DFT results

Hf2NiRu [P4/mmm] by r2SCAN => Ni-site μ_spin magnitude (incl. SOC) 0.50 μB
Ba₅PuS₆ [C2/m] by r2SCAN+rVV10 => Pu-site μ_spin magnitude (incl. SOC) 4.88 μB
CuCrTaO₆ [P4₂nm] by r2SCAN+U => Cu-site μ_spin magnitude (incl. SOC) 0.99 μB, Cr-site μ_spin magnitude (incl. SOC) 1.65 μB, O-site μ_spin magnitude (incl. SOC) 0.17 μB
Fr₂RbNbF₆ [Fm3̄m] by r2SCAN => Nb-site μ_spin magnitude (incl. SOC) 0.99 μB
Rb₂VI₅ [Cm] by r2SCAN+U+rVV10 => V-site μ_spin magnitude (incl. SOC) 1.99 μB
Ba₄Np₃S₁₀ [I4/mmm] by r2SCAN+rVV10 => Np-site μ_spin magnitude (incl. SOC) 2.68 μB
Rb₂Na₂PaSe₄ [C2/m] by r2SCAN+rVV10 => Pa-site μ_spin magnitude (incl. SOC) 0.91 μB
Cs₂IrTe₃O₁₂ [C2/m] by r2SCAN => Ir-site μ_spin magnitude (incl. SOC) 0.43 μB, net spin moment μS from a spin-orbit calculation 0.94 μB per formula unit
Bi3CmS6 [P21/m] by r2SCAN+rVV10 => Cm spin moment magnitude (with SOC) 6.57 μB
CsK3U2Te6 [C2/m] by r2SCAN+rVV10 => U-site μ_spin magnitude (incl. SOC) 2.09 μB, net spin moment μS from a spin-orbit calculation 3.83 μB per formula unit
TlMnInBr₆ [P3̄1c] by r2SCAN+U+rVV10 => Mn-site μ_spin magnitude (incl. SOC) 4.56 μB
PbEu₃I₈ [P3m1] by r2SCAN+rVV10 => Eu-site μ_spin magnitude (incl. SOC) 6.89 μB, net spin moment μS from a spin-orbit calculation 20.89 μB per formula unit
CoNi₈Sn₂S₂ [I4̄m2] by r2SCAN => Co-site μ_spin magnitude (incl. SOC) 1.66 μB
BaAuF₄ [I4/mcm] by r2SCAN => Au-site μ_spin magnitude (incl. SOC) 0.56 μB
Fr₂AgCmF₆ [Fm3̄m] by r2SCAN => Cm spin moment magnitude (with SOC) 6.16 μB, net spin moment μS from a spin-orbit calculation 6.83 μB per formula unit
Tl₃CaNi₂F₉ [P3̄m1] by r2SCAN+U => Ni-site μ_spin magnitude (incl. SOC) 1.75 μB